{"compound": "CH3I adsorbed on the Mo(321) surface", "method": "detailed balance with unit sticking on r²SCAN+rVV10//rev-vdW-DF2", "remark": "the same calculation in rev-vdW-DF2 missed its lab check on binding energies", "lg(k_des/s⁻¹) at T = 200 °C": 0.1, "lg(k_des/s⁻¹) at T = 300 °C": 2.7, "lg(k_des/s⁻¹) at T = 400 °C": 4.4}
{"compound": "CH2NCCH adsorbed on the Ru(10-11) surface", "method": "detailed balance with unit sticking on optB88-vdW//rev-vdW-DF2", "remark": "the same calculation in rev-vdW-DF2 missed its lab check on binding energies", "lg(k_des/s⁻¹) at T = 200 °C": -26.8, "lg(k_des/s⁻¹) at T = 300 °C": -18.7, "lg(k_des/s⁻¹) at T = 400 °C": -13.1}
{"compound": "RhCl3 adsorbed on the Rh(111) surface", "method": "detailed balance with unit sticking on rev-vdW-DF2", "remark": "this method missed its lab check on binding energies; some starts fell apart, so it may be short-lived", "lg(k_des/s⁻¹) at T = 200 °C": -34.0, "lg(k_des/s⁻¹) at T = 300 °C": -25.0, "lg(k_des/s⁻¹) at T = 400 °C": -18.8}
{"compound": "SiO on the Mo/Si-terminated (110) surface of tetragonal MoSi2", "method": "detailed balance with unit sticking on optB88-vdW//rev-vdW-DF2", "remark": "the same calculation in rev-vdW-DF2 missed its lab check on binding energies", "lg(k_des/s⁻¹) at T = 200 °C": -7.4, "lg(k_des/s⁻¹) at T = 300 °C": -3.2, "lg(k_des/s⁻¹) at T = 400 °C": -0.3}